First-principles data

A neutral Ge antisite on the Si site in monoclinic Al2GeSiO7 (space group Cc) (44-atom cell, chemical potentials of the pure elements) was studied in HSE06, where its formation energy equals 3.62 eV.